First-principles data

With r²SCAN, we obtain for hexagonal NbMo3Co3 (space group No. 187) a density of 9.852 g/cm³, a mean distance to the nearest neighbour of 2.463 Å, a lattice constant a of 4.776 Å, a lattice constant c of 4.757 Å, a mean distance from Mo to its 14 nearest neighbours of 2.792 Å and a mean distance from Nb to its 14 nearest neighbours of 2.842 Å. With PBEsol+SOC, we obtain for hexagonal UB2 (space group No. 191) a density of states within about 0.2 eV of the Fermi level of 1.052 states/eV per atom and a mean Fermi velocity of 2.188 10⁵ m/s. With LDA, we obtain for the (10-10) face of rhombohedral Li4BaBi2 (space group No. 166) (d_slab = 5.6 Å) (remark: doubtful: the cells may differ in a second way, such as a distortion that only some of them made, so their differences needn't come from the stated change) a calculated smallest direct gap of 0.523 eV. With r2SCAN+D3(BJ), we obtain for a sheet of Mo2S2SeTe (space group Cm) (1 layer) (remark: doubtful) a hole mass (harmonic mean over directions) of 0.652 m_e.